## amorphous SiO2 with 4.1 OH per 100 Å² of surface, reaction O-H* + Ru(acac)2(CO)2 → O-Ru(acac)(CO)2* + Hacac (Ru(acac)2(CO)2 = bis(acetylacetonato)dicarbonylruthenium) at a full inhibitor layer of acetic acid (bound by AcOH + OH* → C2H3O2* + H2O; 3.4 per nm²), less one molecule per cell,, surface cell area 1.45 nm², p = 10 Pa
transition-state theory on rev-vdW-DF2//r2SCAN+rVV10 results
remark: not checked against measurements; one patch of a glass that a learned potential made; the slab has a lower form; with estimated vibrations
Arrhenius activation energy of the surface reaction starting from the adsorbed state at 250 °C: 1.42 eV
log10 of the forward rate constant from the adsorbed state (s⁻¹) at 250 °C: -2.4
log10(k_rev/s⁻¹) at 250 °C: 7.0
Ea,des of the gaseous product at 250 °C (Arrhenius): 0.75 eV
lg(k_des/s⁻¹) for gaseous product desorption, T = 250 °C: 11.6
log10 of the reaction probability at 250 °C: -13.5